When HfNb3C4 (C2/m) is calculated with phonons alone in PBEsol, at 300 K, the electronic mean free path ℓ at T = 300 K is 4.6 nm.
We ran phonons alone in PBEsol, at 300 K on Th2NiIr (P21/m) and found that its electronic mean free path ℓ at T = 300 K is 7.4 nm.
When Ag6ZnSn (Pmm2) is calculated with phonons alone in r2SCAN, at 300 K, the electronic mean free path ℓ at T = 300 K is 11.2 nm.
We ran phonons alone in r2SCAN, at 300 K on Zr2CuGe4 (Cmcm) and found that its electronic mean free path ℓ at T = 300 K is 8.8 nm.
We ran phonons alone in PBEsol, at 300 K on HfZr3N4 (P-3m1) and found that its electronic mean free path ℓ at T = 300 K is 20.0 nm.
When Y5Se4S (R-3m) is calculated with phonons alone in PBEsol, at 300 K, the electronic mean free path ℓ at T = 300 K is 3.8 nm.
We ran phonons alone in r2SCAN, at 300 K on YSc2O4 (Cmcm) and found that its electronic mean free path ℓ at T = 300 K is 5.7 nm and its phonon contribution to the electrical resistivity at 300 K is 56.85 μΩ-cm.
When Sc4TiN5 (I4/mmm) is calculated with phonons alone in r2SCAN, at 300 K, the electronic mean free path ℓ at T = 300 K is 10.5 nm and the phonon contribution to the electrical resistivity at 300 K is 30.69 μΩ-cm.
We ran the Boltzmann equation for a metal (on r2SCAN's electron-phonon coupling, with PBEsol's spin-orbit correction) on Y2Ir3Al (R-3m) and found that its electronic mean free path ℓ at T = 300 K is 4.5 nm, its phonon contribution to the electrical resistivity at 300 K is 43.25 μΩ-cm, its Drude relaxation time at 300 K (r2SCAN, with any spin-orbit correction) is 10.5 fs, its maximum-to-minimum directional resistivity ratio from r2SCAN with any spin-orbit coupling correction is 3.10 and its electrical resistivity due to phonon scattering at 300 K in the direction of highest conductivity (r²SCAN plus any spin-orbit coupling correction) is 23.72 μΩ-cm.
We ran phonons alone in PBEsol, at 300 K on Ru2B3 (P63/mmc) and found that its electronic mean free path ℓ at T = 300 K is 30.2 nm.
We ran phonons alone in r2SCAN, at 300 K on TiZnAl2 (P4/mmm) and found that its electronic mean free path ℓ at T = 300 K is 22.0 nm and its phonon contribution to the electrical resistivity at 300 K is 6.71 μΩ-cm.
We ran phonons alone in PBEsol, at 300 K on La3Pt4 (R-3) and found that its electronic mean free path ℓ at T = 300 K is 4.5 nm.
We ran phonons alone in PBEsol, at 300 K on Hf2Si (I4/mcm) and found that its electronic mean free path ℓ at T = 300 K is 9.4 nm.
We ran phonons alone in r2SCAN, at 300 K on Zr3GeC (Cmcm) and found that its electronic mean free path ℓ at T = 300 K is 5.13 nm and its r2SCAN electron-phonon resistivity at 300 K, SOC-corrected where applicable is 31.07 μΩ-cm.
We ran phonons alone in PBEsol, at 300 K on Ni2N (P4/mmm) and found that its electronic mean free path ℓ at T = 300 K is 2.0 nm.
When Y2Ni2In (P4/mbm) is calculated with phonons alone in r2SCAN, at 300 K, the electronic mean free path ℓ at T = 300 K is 5.12 nm and the r2SCAN electron-phonon resistivity at 300 K, SOC-corrected where applicable is 34.30 μΩ-cm.
When PaCu2In (Fm-3m) is calculated with phonons alone in PBEsol, at 300 K, the electronic mean free path ℓ at T = 300 K is 8.9 nm.
We ran phonons alone in r2SCAN, at 300 K on ZrZn2Ga (P4/mmm) and found that its electronic mean free path ℓ at T = 300 K is 13.2 nm and its phonon contribution to the electrical resistivity at 300 K is 13.10 μΩ-cm.
We ran phonons alone in PBEsol, at 300 K on SmNbB4 (P6/mmm) and found that its electronic mean free path ℓ at T = 300 K is 28.1 nm.
We ran the Boltzmann equation for a metal (on r2SCAN's electron-phonon coupling, with PBEsol's spin-orbit correction) on YHfN2 (R-3m) and found that its electronic mean free path ℓ at T = 300 K is 9.8 nm, its phonon contribution to the electrical resistivity at 300 K is 12.51 μΩ-cm, its r2SCAN resistivity of a square wire of width 8 nm at 300 K, including any spin-orbit correction is 26.6 μΩ-cm, its Drude relaxation time at 300 K (r2SCAN, with any spin-orbit correction) is 9.5 fs, its maximum-to-minimum directional resistivity ratio from r2SCAN with any spin-orbit coupling correction is 1.14 and its electrical resistivity due to phonon scattering at 300 K in the direction of highest conductivity (r²SCAN plus any spin-orbit coupling correction) is 11.50 μΩ-cm.
When Sc5SeS5 (C2/m) is calculated with phonons alone in PBEsol, at 300 K, the electronic mean free path ℓ at T = 300 K is 6.4 nm.
We ran phonons alone in PBEsol, at 300 K on Ca2InN (Cmcm) and found that its electronic mean free path ℓ at T = 300 K is 4.2 nm.
When Hf2B3 (Cmcm) is calculated with phonons alone in PBEsol, at 300 K, the electronic mean free path ℓ at T = 300 K is 10.2 nm.
When HfZrN2 (R-3m) is calculated with phonons alone in PBEsol, at 300 K, the electronic mean free path ℓ at T = 300 K is 6.0 nm.
When NiSb2 (Pnnm) is calculated with the Boltzmann equation for a metal (on r2SCAN's electron-phonon coupling, with PBEsol's spin-orbit correction), the electronic mean free path ℓ at T = 300 K is 11.8 nm, the phonon contribution to the electrical resistivity at 300 K is 15.15 μΩ-cm, the r2SCAN resistivity of a square wire of width 8 nm at 300 K, including any spin-orbit correction is 27.1 μΩ-cm, the Drude relaxation time at 300 K (r2SCAN, with any spin-orbit correction) is 15.1 fs, the maximum-to-minimum directional resistivity ratio from r2SCAN with any spin-orbit coupling correction is 1.29 and the electrical resistivity due to phonon scattering at 300 K in the direction of highest conductivity (r²SCAN plus any spin-orbit coupling correction) is 13.06 μΩ-cm.
We ran phonons alone in PBEsol, at 300 K on MoSi2-type Ti2Zn and found that its electronic mean free path ℓ at T = 300 K is 2.4 nm.
When SnAsTe3 (R3m) is calculated with phonons alone in PBEsol, at 300 K, the electronic mean free path ℓ at T = 300 K is 4.3 nm.
We ran phonons alone in r2SCAN, at 300 K on rhombohedral Ni3C and found that its electronic mean free path ℓ at T = 300 K is 4.3 nm and its phonon contribution to the electrical resistivity at 300 K is 28.14 μΩ-cm.
We ran phonons alone in PBEsol, at 300 K on ScZr2N2 (Immm) and found that its electronic mean free path ℓ at T = 300 K is 5.0 nm.
We ran phonons alone in PBEsol, at 300 K on Ti5CN4 (R-3m) and found that its electronic mean free path ℓ at T = 300 K is 5.0 nm.
When C49 HfSi2 is calculated with phonons alone in PBEsol, at 300 K, the electronic mean free path ℓ at T = 300 K is 15.1 nm.
We ran phonons alone in PBEsol, at 300 K on V3W5 (P4/mmm) and found that its electronic mean free path ℓ at T = 300 K is 18.7 nm.